Calculated properties

Crystal & Symmetry & Case & Theory & Remark & max. atomic spin moment ms [μ_B] \\
\hline
La2MnFeO6 & P4/mmm, no. 123 & pressure: 5 GPa & DFT-r2SCAN & doubtful & 2.945 \\